Computed values

DFT-PBEsol run on NiAs (nickel arsenide) [F-43m] (remark: doubtful: it includes the strain energy of another functional's geometry) finished: formation energy per atom = 0.09 eV per atom; vs lab value: NiAs (hexagonal, P63/mmc): formation enthalpy -72 kJ/mol (298 K)
DFT-PBE run on InGaAsSb [R3m], at 6 gigapascals finished: ΔV/V = -9.637 %